Within HSE06, a Ge dangling bond backed by two O and one Ge near the GeO2/Ge(001) interface (model 2) (depth in a-GeO2 = 1.2 Å, relative to interface 1) (remark: one site in one model; a metastable level; this method missed its lab check) is found to have a transition level above valence band of amorphous GeO2 (0/-1) of 3.62 eV and a transition level below conduction band of amorphous GeO2 (0/-1) of 1.56 eV.